Crystal & Space group & System & Theory & Bader charge of the As atom (defect charge +7) [e] & Bader charge of the As atom (defect charge +2) [e] \\
\hline
HfZrO4 & P-1 & As on O's site, an ordered alloy, on the 2i site with 1 Hf + 2 Zr + 1 O neighbours at a mean 2.20 Å & r²SCAN & 2.82 & 0.12 \\